DFT results

## clean (110) facet of W, reaction [C2H5O]* + Mo(cht)(CO)3 → [C2H5O]Mo(cht)(CO)2* + CO (Mo(cht)(CO)3 = tricarbonyl(cycloheptatriene)molybdenum) at a full inhibitor layer of ethanol (bound by EtOH → C2H5O* + ½ H2; 6.7 per nm²), lateral cell area 1.48 nm², under 10 Pa of gas
transition-state theory on rev-vdW-DF2//r²SCAN+rVV10 results
remark: not checked against measurements; from a constrained structure, not a true saddle; with estimated vibrations
log10 of the rate constant of the reaction from the adsorbed state in s⁻¹ (250 °C): -35.5

## amorphous HfO2 with 6.7 OH per 100 Å² of surface, reaction [C4H9S]* + HfCpCl3 → Cl* + [C4H9S]Hf(C5H5)Cl2 (HfCpCl3 = trichloro(cyclopentadienyl)hafnium) at a full inhibitor layer of butanethiol (bound by BuSH + OH* → C4H9S* + H2O; 3.3 per nm²), less one molecule per cell,, 1.19 nm² supercell
optB88-vdW//r²SCAN+rVV10 results
remark: not checked against measurements; an unconfirmed saddle; one patch of a glass that a learned potential made
transition-state energy (relative to the separated reactants): -0.32 eV
activation barrier (from the adsorbed state): 1.23 eV

## methylated a-SiO2 (SiOCH model) with 2.8 Si-CH3 and 1.4 OH per nm², reaction C7H5O2* + H* → C6H6 + CO2* at a full inhibitor layer of benzoic acid (bound by PhCOOH + OH* → C7H5O2* + H2O; 0.7 per nm²), 1.45 nm² supercell
optB88-vdW//r²SCAN+rVV10 results
remark: r2SCAN+rVV10 missed its lab check on layers' densities and losses; one patch of a glass that a learned potential made; the slab may have a lower form
reaction energy (to the separated products): 2.47 eV

## bare (100) face of TiN, bis(ethylcyclopentadienyl)ruthenium adsorbed on a full inhibitor layer of 1,2-ethanedithiol (bound by ethanedithiol → C2H5S2* + ½ H2; 3.4 per nm²), less one molecule per cell,, 1.78 nm² supercell
rev-vdW-DF2//r²SCAN+rVV10 results
remark: not checked against measurements; the reference layer relaxed to a lower form
molecular adsorption energy (negative if bound): -1.04 eV